Calculated properties

Q: What does PBEsol (partly with r²SCAN force constants) + T-matrix and Boltzmann transport give for yttrium substituting for gallium (Y_Ga) in zinc indium gallium oxide (ZnInGaO4) [R3m] (chemically ordered cell with 1 × 10²⁰ neutral defects per cm³, at 300 K within the relaxation time approximation) (remark: the same calculation in r2SCAN missed its lab check; the real, disordered material conducts heat much less well)?
A: The ν at 50% cumulative κ_L is 1.5 THz and the MFP below which phonons contribute 50% of the lattice thermal conductivity is 230 nm.